compound  symmetry  case  theory  remark  isotropic hf interaction constant a of ⁶⁹Ga [MHz]  ⁶⁹Ga anisotropic hyperfine parameter b (A∥ = a + 2b) [MHz]
GaN  -  (Mn_Ga + F_N) complex, charge -1, spin 5/2, about C1 symmetry, nucleus: Ga with 4 N at 1.91 to 1.97 Å, 3.15 Å from the atom with the most spin  PBEsol on HSE06 geometries  the isotropic part lacks core polarization  12.2  0.70
monoclinic Ga2O3  -  Tc on Ga's site, charge +1, spin 3/2, on the Ga site with 6 O at a mean 2.00 Å, about Cs symmetry, nucleus: Ga with 6 O at 1.91 to 2.13 Å, 3.14 Å from the atom with the most spin, mean of 2 alike  r²SCAN on HSE06 geometries  the isotropic part lacks core polarization; in a test radical the isotropic part was over 25% off the all-electron value  29.7  1.06
GaP  -  point defect Ga_P, charge 0, spin 1, about C3v symmetry, nucleus: Ga with 1 Ga at 2.35 Å and 3 P at 2.36 to 2.37 Å, 2.35 Å from the atom with the most spin  DD-PBE0 on HSE06 geometries  the ground state is unsure; the isotropic part lacks core polarization  -59.0  -0.76
zinc-blende GaAs  F-43m  Hf on Ga's site, charge 0, spin 1/2, about D2 symmetry, nucleus: Ga with 4 As at 2.45 to 2.46 Å, 4.04 Å from the atom with the most spin, mean of 4 alike  HSE06 hybrid DFT  the isotropic part lacks core polarization  106  1.87